DFT results

Compound & Symmetry & Case & Functional & Remark & Result & lab value \\
\hline
LaAlWO6 & P312 & - & GGA-PBEsol & - & theoretical band-gap energy 3.06 eV & - \\
Ti2FeF9 & P-3m1 & - & GGA-PBEsol & - & c$_{13}$ 86.50 GPa; c$_{33}$ 128.2 GPa; c$_{44}$ 72.93 GPa; largest atomic spin magnetic moment 3.555 μ_B; Poisson's ratio from the Hill-averaged bulk and shear moduli 0.319; speed of sound (longitudinal, polycrystalline) 7.146 km s⁻¹ & - \\
Hg$_{3}$SeTe$_{2}$ & I$\bar{4}$m2 & P = 4 GPa & r²SCAN & - & theoretical band-gap energy 0.00 eV & - \\
CoMo$_{3}$Pt$_{4}$ & Cmm2 & - & GGA-PBEsol & - & bulk modulus B 283 GPa & - \\
Ag$_{2}$Cl$_{6}$Sn & R$\bar{3}$ & -3% (0001) biaxial strain, out-of-plane dimension fixed & rSCAN & - & theoretical band-gap energy 2.26 eV & - \\
SrMoPO2 & P4/mmm & - & revTPSS & - & N(E) within ~0.2 eV of E$_{F}$ 0.324 states/eV per atom & - \\
zirconium orthosilicate & Cmmm & - & WC & - & theoretical band-gap energy 1.22 eV & ZrSiO4 (body-centred tetragonal, I41/amd): band gap = 6.5 eV (approximate) \\
pyrochlore Bi2Sn2O7 & Fd-3m & +2% biaxial strain in the (110) plane & HSE & - & theoretical E$_{g}$^dir 4.129 eV; strain energy E$_{s}$ 9.500 meV per atom; mean in-plane stress (negative in compression) 5.698 GPa & - \\
Mg$_{2}$STe & Pmc2$_{1}$ & - & r²SCAN & - & bulk modulus B 47 GPa & - \\
rutile iridium dioxide & - & - & v2-sregTM & - & N(E) within ~0.2 eV of E$_{F}$ 0.486 states/eV per atom & - \\
alpha-tetrafluoromethane & - & P = 2 GPa & CAM-B3LYP & - & theoretical band-gap energy 15.47 eV & - \\
Co$_{3}$Ga$_{2}$Ge$_{2}$ & R$\bar{3}$m & - & GGA-PBEsol & - & formation energy -0.31 eV/atom & - \\
Pb3WO6 & Fm-3m & at 6 GPa & HSE03 & - & theoretical band-gap energy 0.56 eV & - \\
Ge$_{4}$NiPt$_{3}$Zr$_{4}$ & Pm & - & LDA & - & N(E) within ~0.4 eV of E$_{F}$ 0.345 states/eV per atom & - \\
Ce3GeN & Pm-3m & - & HSE & - & theoretical band-gap energy 0.00 eV & - \\
Ag2InBiI6 & R3 & - & r²SCAN & - & c$_{13}$ 10.04 GPa; c$_{33}$ 10.11 GPa; c$_{44}$ 4.46 GPa; Poisson's ratio from the Hill-averaged bulk and shear moduli 0.348; speed of sound (longitudinal, polycrystalline) 1.844 km s⁻¹; aggregate shear-wave velocity V$_{S}$ 0.890 km s⁻¹ & - \\
Au$_{3}$CdMn & P2$_{1}$/m & - & HSE & - & theoretical band-gap energy 0.00 eV & - \\
potassium tetrachloroplumbate(II) & C2/m & +1.6% (001) biaxial strain, out-of-plane dimension fixed & r²SCAN & - & theoretical band-gap energy 3.78 eV & - \\
Ir2Pd2CoNi3Si4 & Amm2 & - & SevenNet-0 (machine-learned potential) & - & Hill shear modulus 33.07 GPa; modulus of elasticity (Hill average) 94.75 GPa; highest zone-center phonon frequency of the computed cell 430.4 cm⁻¹; energy per atom referenced to the Fmm2 atomic arrangement 0.726 meV per atom; Poisson's ratio from the Hill-averaged bulk and shear moduli 0.432; speed of sound (longitudinal, polycrystalline) 5.175 km s⁻¹ & - \\
AsCuS$_{2}$ & R3m & - & GGA-PBEsol & - & lattice parameter a 4.129 angstrom; c-axis length 16.17 angstrom; ρ$_{calc}$ 4.228 g/cm³; average nearest-neighbor distance ⟨d$_{NN}$⟩ 2.262 angstrom & - \\
MgLa2CoCd & P4/mmm & - & MACE-MPA-0 (machine-learned potential) & without LO-TO splitting & highest phonon wavenumber at q = 0 (without LO–TO splitting) 313 cm⁻¹ & - \\
Co$_{4}$CuPd & P$\bar{6}$ & - & GGA-PBEsol & - & bulk modulus B 217 GPa & - \\
KLiO$_{4}$S & I$\bar{4}$ & in the unit cell of LiAgSO$_{4}$ & HSE06+BSE & - & binding energy E$_{bind}$ of the lowest momentum-direct exciton 1.687 eV; refractive index n at 589 nm with electron-hole interaction 1.551 & unstrained KLiO4S (hexagonal, P63): refractive index = 1.4723 (at 589 nm, in the basal plane) \\
AlPd$_{7}$ & I4/mmm & - & EAM (force field) & - & frequency of the lowest Γ-point optical mode (negative values denote imaginary frequencies) 89.12 cm⁻¹ & - \\
C$_{4}$Hf$_{5}$O & R$\bar{3}$m & - & PET-MAD-S 1.6 (machine-learned potential) & - & volume 12.4 Å^3/atom & - \\
Y2BiN2 & I4/mmm & - & GGA-PBEsol & - & N(E) within ~0.2 eV of E$_{F}$ 0.925 states/eV per atom & - \\
In$_{2}$NP & P3m1 & P3m1-type order, 12% pairs of dissimilar atoms & vdW-DF3-opt2 & doubtful: it includes the strain energy of another functional's geometry & configurational energy relative to the ordered P3m1 structure containing 25% unlike pairs -8.713 meV per atom & - \\
Fe$_{3}$Ni$_{12}$Pt & P4/mmm & - & r²SCAN+rVV10 & - & N(E) within ~0.4 eV of E$_{F}$ 0.759 states/eV per atom; spin polarization near E$_{F}$ -59.04 %; largest atomic spin magnetic moment 3.205 μ_B & - \\
Mo$_{4}$SSe$_{6}$Te & P1 & - & rVV10 & - & volume 22.3 Å^3/atom & - \\
AgNi$_{2}$SbTe$_{4}$ & I$\bar{4}$2m & - & HSE & doubtful: it relaxed to a cell whose proportions differ from the given one's by over 8% & volume 27.7 Å^3/atom & - \\
PtNi2Ge4 & R-3m & +1.2% biaxial strain in the (0001) plane & r²SCAN & - & volume 15.5 Å^3/atom & - \\
B$_{2}$PbS$_{4}$ & I422 & - & r²SCAN & - & bulk modulus B 52 GPa & - \\